We ran PBEsol on tetragonal HfGaAl₂ intermetallic in I4/mmm and found that its lowest optical phonon at the zone centre (negative if imaginary) is 82.44 cm⁻¹, its resistivity from phonons at 300 K (in the basal plane) is 9.689 μΩ cm, its resistivity from phonons at 300 K (along c) is 11.12 μΩ cm, its electron-phonon coupling constant λ is 0.223 and its electrons' mean free path at 300 K is 15.59 nm.
We ran SevenNet-l3i5 (machine-learned potential) on tetragonal AgBa₂CuF₂Te₂ in P-4m2 (at 3 gigapascals) and found that its volume is 23.1 Å³/atom.
We ran optB88-vdW on trigonal Se₃TeW₂ in P3m1 (biaxial ε∥ = -1.5%, (0001) plane) and found that its lowest optical phonon at the zone centre (negative if imaginary) is 21.77 cm⁻¹.
We ran DSH on Sc2O2S in P-3m1 (-1.5% uniaxial strain along [0001]) and found that its computed band gap is 3.99 eV.
We ran RS-DDH on cubic Cs₂NaLuI₆ (cesium sodium lutetium iodide) in Fm-3m and found that its computed band gap is 5.41 eV.
We ran r2SCAN on monoclinic Mg₃ZnO₄ (magnesium zinc oxide) in C2/m (biaxial ε∥ = +0.8%, (010) plane) and found that its energy relative to the unstrained cell is 1.401 meV/atom and its mean in-plane stress, positive in tension is 3.100 GPa.
When NaPt2Se3 in R-3m is calculated with PBEsol, the lowest optical phonon at the zone centre (negative if imaginary) is 60.78 cm⁻¹.
We ran PBEsol on hexagonal KAgF₂ (potassium silver fluoride) in P6₃/mmc and found that its static permittivity is 9.3.
We ran PBEsol on tetragonal MnMoAl intermetallic in P4/nmm (remark: without LO-TO splitting) and found that its top optical phonon is 355 cm-1.
We ran PBEsol+D3 on Na2CaZnF6 in Fm-3m and found that its mean electron mass is 0.56 m_e.
We ran SevenNet-0 (machine-learned potential) on hexagonal Rh₃Sb (rhodium antimonide) in P6₃/mmc and found that its volume is 15.7 Å³/atom.
We ran HSE06 on tetragonal Fe₂Sb (iron antimonide) in P4/nmm and found that its density of states within about 0.4 eV of the Fermi level is 0.358 states/eV per atom, its spin polarisation near the Fermi level is -28.74 % and its largest spin moment on one atom is 3.157 μB.
We ran HSE06 on monoclinic strontium pyrophosphate (Sr₂P₂O₇) in C2/m and found that its computed smallest direct gap is 7.018 eV.
When rhombohedral InAl₅P₆ (indium aluminum phosphide) in R3 (using the InGa₅P₆ cell parameters) is calculated with HSE06, the lowest optical phonon at the zone centre (negative if imaginary) is 88.86 cm⁻¹.
We ran r2SCAN on tetragonal TiRhPtAl intermetallic in I-4m2 (using the TiCoPtAl cell parameters) and found that its mean Fermi velocity is 3.540 10⁵ m/s.
When trigonal In₂Te (indium telluride) in P-3m1 is calculated with r2SCAN, the volume is 31.4 Å³/atom.
When monoclinic Cu₄MgMnS₈Si₂ in Pm is calculated with HSE06, the net moment is 0.31 μB/atom.
We ran LDA on tetragonal CuAlI₄ (copper aluminum iodide) in I-4 and found that its lowest optical phonon at the zone centre (negative if imaginary) is 46.28 cm⁻¹.
We ran r2SCAN on orthorhombic CGe₂Si₃ in Imm2 and found that its energy of formation is 0.15 eV/atom.
We ran PBEsol on triclinic GeIn₂K₂O₁₂Si₃ in P1 and found that its energy of formation is -2.28 eV/atom.
We ran PET-OMat-S (machine-learned potential) on zinc-blende GeSi ([110] axis strained uniaxially by +0.75%) and found that its volume is 22.0 Å³/atom.
When orthorhombic GeSc₂Si in Amm2 (+1.12% shear, axes [010] and [001]) is calculated with N12-SX, the computed band gap is 0.00 eV.
When B19 IrMo in Pmma (biaxially strained by +2% in the (001) plane, cell otherwise fixed) is calculated with HSE06 (remark: doubtful: differences from other cells or methods may come from unequal k-meshes, smearings or other settings), the lowest optical phonon at the zone centre (negative if imaginary) is -117.8 cm⁻¹.
We ran PBEsol on Na2MgZrSe4 in P2/m (-0.5% biaxial strain in the (010) plane) (remark: without LO-TO splitting) and found that its top optical phonon is 272 cm-1.